First-principles data

bilayer of a-HfO$_{2}$ on top of a-InGaZn$_{4}$O$_{7}$, O vacancy with added 2 H (charge +4; 2.0 Å into the amorphous InGaZn4O7 from the interface; nearest its centre are H at 0.8 Å, O at 1.3 Å and O at 1.5 Å) in a stack
functional: PBEsol on HSE06 geometries
remark: atoms' shifts narrowly missed their lab check; one small model of the interface; includes a wider rearrangement of the stack; the passivant doesn't stay bonded at the defect
initial-state O 1s XPS shift produced by the defect at a single atomic site 5.8 Å from its center: 0.31 eV

a-InGaZnO (In:Ga:Zn = 1:1:2), Zn atom (neighbours O at 1.85, 1.87 and 1.96 Å; nearest metal Zn at 2.94 Å; 2.37 Å from the defect) at an O vacancy (charge +2; the missing O was bonded to 4 Zn; nearest metals Zn at 1.9 Å, Zn at 2.2 Å, Zn at 2.4 Å, Zn at 2.7 Å and Zn at 2.9 Å)
functional: r2SCAN meta-GGA
remark: such values missed their lab check; a learned potential made the glass
nuclear quadrupole coupling constant C_Q of ⁶⁷Zn: 51.6 MHz
η$_{Q}$: 0.46

formation of 2 O* from surface-bound O$_{2}$ on the (211) facet of Rh with CH$_{2}$CHCH$_{2}$ already adsorbed at an areal density of 2.8 nm⁻², A = 1.07 nm²
functional: harmonic transition-state theory on r2SCAN+rVV10//rev-vdW-DF2
remark: the same calculation in rev-vdW-DF2 missed its lab check on clean surfaces' barriers; the layer rearranges into a higher form than its reference, and a lower one may exist; the slab's lower magnetic state isn't used
lg(k$_{rev}$/s⁻¹) at 300 °C, site-normalised, unit coverages: -9.3

aminated monoclinic HfO2(001), with 3.8 bridging NH2 and 3.8 bridging OH per nm², then modified (NH2 replaced by Cl: 3.8 per nm²), recoil ejection of HfCl from the surface, whole HfCl group kicked away from the surface along its normal, ligands shared with neighbours included, 5 Hf-O and 1 Cl-Hf surface bonds, Hf 2.26 Å below the topmost atom, 1.06 nm² slab cell at 0 K
functional: r2SCAN meta-GGA
remark: not checked against measurements
single-point removal energy of neutral HfCl with no geometry optimization: 19.98 eV